{"formula": "fluorinated wurtzite ZnO (101̄0) surface with an F coverage of 11.9 nm⁻²", "case": "ligand transfer F* + Al(CH3)2(OCH3) → OCH3* + AlF(CH3)2, which hands OCH3 to a top Zn atom (originally bonded to 4 F and 1 O), 1.34 nm² cell", "xc": "r2SCAN+rVV10", "remark": "other bonds change too; the surface is metastable, as it has a lower form", "length of the new O-Zn bond in the product [Å]": 1.94}